Computed values

## Co5Ir2 (space group C2/m)
r2SCAN meta-GGA results
ΔHf: 0.04 eV/atom

## CdSb2O6 (space group P321)
r2SCAN+rVV10 results
ΔHf: -1.61 eV/atom

## HfTaB3 (space group Cmcm)
r2SCAN meta-GGA results
ΔHf: -0.99 eV/atom

## Gd2Lu2ScH5O5 (space group I-4m2)
HSE06 hybrid DFT results
ΔHf: -2.30 eV/atom

## GdO (space group R-3m)
r2SCAN+rVV10 results
ΔHf: -3.07 eV/atom

## Mg24CrV5O30 (space group P1)
r2SCAN+U results
ΔHf: -2.84 eV/atom

## Zr20Co6As21 (space group P-3m1)
r2SCAN meta-GGA results
ΔHf: -1.10 eV/atom

## NiAlCr4Te8 (space group F-43m)
r2SCAN meta-GGA results
ΔHf: -0.42 eV/atom

## Co18Ag20Ge3 (space group P-3)
r2SCAN meta-GGA results
ΔHf: 0.07 eV/atom

## ReSeS (space group P-1)
r2SCAN+rVV10 results
ΔHf: -0.57 eV/atom

## Ba13Hg2Te13 (space group I4/mmm)
r2SCAN meta-GGA results
ΔHf: -1.95 eV/atom

## Ba2CaMoO6 (space group I4/m)
r2SCAN+rVV10 results
ΔHf: -3.03 eV/atom

## GdIn13TeSe20 (space group P1)
r2SCAN+rVV10 results
ΔHf: -0.74 eV/atom

## Hf3AuGa (space group Pmn2_1)
r2SCAN meta-GGA results
ΔHf: -0.45 eV/atom

## KMnS2 (space group Pnma)
r2SCANh results
ΔHf: -1.21 eV/atom

## Ag3CrF6 (space group R-3c)
r2SCAN meta-GGA results
ΔHf: -1.94 eV/atom

## K2TeSe3 (space group P213)
r2SCAN+rVV10 results
ΔHf: -0.77 eV/atom

## Mn5Ga2N (space group Cmmm)
r2SCAN meta-GGA results
ΔHf: -0.30 eV/atom

## TlInS2-II
r2SCAN+rVV10 results
ΔHf: -0.71 eV/atom

## Hf24(CN)CN29 (space group P1)
r2SCANh results
ΔHf: -1.68 eV/atom

## TlCuSc2SeS3 (space group P2/m)
r2SCAN+rVV10 results
ΔHf: -1.51 eV/atom

## Ba2Ir5Ga2 (space group R-3m)
r2SCAN meta-GGA results
ΔHf: -0.39 eV/atom

## Sc4Zr3N8 (space group R-3m)
r2SCAN meta-GGA results
ΔHf: -1.87 eV/atom

## NaCdBr3 (space group R-3)
HSE06 hybrid DFT results
ΔHf: -1.28 eV/atom

## Na3Hf3W8N16 (space group P-3m1)
r2SCAN+rVV10 results
ΔHf: -0.91 eV/atom

## NiPtAl (space group P-62m)
r2SCAN meta-GGA results
ΔHf: -0.68 eV/atom

## GdSc22AlTe12S24 (space group Pmm2)
r2SCAN+rVV10 results
ΔHf: -1.89 eV/atom

## Mo2B9P13 (space group R3m)
r2SCAN meta-GGA results
ΔHf: -0.47 eV/atom

## GdTiO3 (space group Pnma)
r2SCAN+U results
ΔHf: -3.55 eV/atom

## CaGd2O3 (space group I4/mmm)
r2SCAN meta-GGA results
ΔHf: -3.04 eV/atom

## Sr2CaO3 (space group P-3m1)
r2SCAN meta-GGA results
ΔHf: -3.04 eV/atom

## AlSe (space group P-62c)
r2SCAN+rVV10 results
ΔHf: -0.81 eV/atom